Computed values

SnAuSb$_{2}$ (100) (Cmmm, #65), slab thickness = 11.8 Å | vdW-DF3-opt2 | average DOS within approximately ±0.2 eV of the Fermi level: 0.537 states/eV per atom
SnNiNb (110) (F-43m, #216), slab thickness = 6.3 Å | DFT (PBEsol) | average DOS within approximately ±0.2 eV of the Fermi level: 0.614 states/eV per atom